DFT results

| Formula | Symmetry | System | Functional | Remark | Result |
|---|---|---|---|---|---|
| Nb_4 cluster on the hydroxylated (-111) surface of monoclinic HfO2 with 2.3 nm⁻² terminal OH and 2.3 nm⁻² bridging OH | - | lowest form found, unreacted with the surface | rev-vdW-DF2 | the same calculation in r2SCAN+rVV10 missed its lab check; rests on an intact structure that is metastable against reacting with the surface; the program warned about an electronic state | average binding energy per atom of the supported cluster, free-atom reference (positive = bound) 5.01 eV |
| C | Fd-3m | Be on C's site next to Si on C's site, in its lowest form at each charge | HSE06 | - | defect relaxation volume for q = 0 8.6 Å^3; formation energy sensitivity to equibiaxial tensile strain in the (001) plane for the defect with charge 0, ∂E_form/∂ε -442 meV/%; minimum ∂E_form/∂ε over orientations, uniaxial tension along [110] with lateral relaxation, charge state 0 -346 meV/%; dE_f/dε for uniaxial stress ∥ [110] (ε > 0 in tension, q = 0, max. over orientations) -91 meV/% |
| α-cristobalite SiO2(101) with 4.9 NH2 per nm² | - | etch step (*O)SiF3 + HF(g) + H2O(g) → *OH + H2O(g) + SiF4(g) (HF breaking the last Si-O back bond, with H2O as the proton's relay; once the site has reacted with 2 HF), 1.63 nm² cell | r2SCAN+rVV10 | this method missed its lab check on barriers; a higher saddle may lie on the way; a lower path may exist; a proton is already shared or passed in the adsorbed state; the saddle covers only a later part of the step; the surface is metastable, as it has a lower form | activation energy from the adsorbed state 0.70 eV |
| short-circuited W(110)/wurtzite Al0.67Sc0.33N(0001)/W(110) capacitor | - | 8 cation planes thick, ordered alloy with zigzag chains of the rarer cation, bcc W strained to fit the film, abrupt single-domain model, with 1/3 N removed for each outermost cation at its top interface, polarized toward the top interface | RPBE on r2SCAN+rVV10 geometries | not checked against measurements; includes any change in the interface's reconstruction | energy change from the stoichiometric interface (relative to N2 at 0 K, uncorrected) 2.21 eV per N removed |